{"formula": "Cu₂Ga₄P₂SeS₃", "sg": "C2", "xc": "DFT-HSE06", "GH [GPa]": 41.00, "Hill-averaged Young's modulus [GPa]": 104.8, "mixing energy relative to CuGa₂PSe₂ and CuGa₂PS₂ in the I4̄m2 structure [meV/atom]": 1.058, "Poisson's ratio (Hill)": 0.278, "polycrystalline longitudinal elastic wave velocity vl [km s⁻¹]": 5.472, "polycrystalline transverse sound velocity [km s⁻¹]": 3.033}
{"formula": "ScTiIr", "sg": "P-62m", "case": "(10-10) surface, 15.0 Å film", "xc": "r²SCAN+SOC", "WF [eV]": 3.37}
{"formula": "MnRh₂Ga", "sg": "Fm3̄m", "case": "(110)-oriented surface, d_slab = 10.6 Å", "xc": "N12", "density of states within about 0.2 eV of the Fermi energy [states/eV per atom]": 0.820, "spin polarization P close to the Fermi level [%]": 43.88, "maximum local spin moment [Bohr magnetons]": 3.692}
{"formula": "NiGaF₆", "sg": "R3̄", "case": "(101̄0)-oriented surface, d_slab = 7.1 Å", "xc": "DFT-r2SCAN", "VBM depth below vacuum [eV]": 9.51}